DFT (r2SCAN) predicts that O at the asymmetric 52.2° grain boundary (3 -4 0)/(2 -11 10) (Σ75) in CsCl-type NiAl (lowest arrangement found, 3.25 solute atoms per nm²) (remark: not checked against measurements; a lower structure may exist; may depend on the cell's size) has a segregation energy from its most stable site in bulk NiAl (negative if bound) (mean per solute atom) of -2.75 eV.